Simulation summary

* MgZn$_{2}$Se$_{2}$Te (space group No. 44), (100)-oriented surface, 6.2 Å film: PET-OMat-S (machine-learned potential) surface energy 0.3 J/m²